crystal	symmetry	case	theory	remark	separation of the neighboring tantalum atoms pulled apart most under tensile loading to 39% strain [Å]	separation of the neighboring tantalum atoms pulled apart most under tensile loading to 42% strain [Å]	separation of the neighboring tantalum atoms pulled apart most under tensile loading to 45% strain [Å]	separation of the neighboring tantalum atoms pulled apart most under tensile loading to 48% strain [Å]	separation of the neighboring tantalum atoms pulled apart most under tensile loading to 51% strain [Å]	separation of the neighboring tantalum atoms pulled apart most under tensile loading to 54% strain [Å]
cubic Ta	Im-3m	strained along the (100) plane normal, no lateral cell relaxation	DFT (r2SCAN)	past the first instability in r2SCAN	4.591	4.690	4.789	4.888	4.987	5.086